First-principles data

| crystal | system | method | result |
|---|---|---|---|
| second transition state in the aqueous cleavage of the P-F bond of [PH(O)2-F]⁻ by acid hydrolysis with H3O⁺ | 3 further explicit waters, etchant at 1 mol/L, associative path; at this point: H transfer | B3LYP-D4/C-PCM | interatomic distance r(P-F) for the bond to the departing group 1.791 Å; imaginary-mode frequency ν_i (magnitude) 138 cm^-1 |
| gaseous PF2⁺ | singlet, cation of: phosphorus difluoride | ωB97X-D3(BJ) | center-to-ligand P-F separation 1.507 Å; θ_F-P-F 103 ° |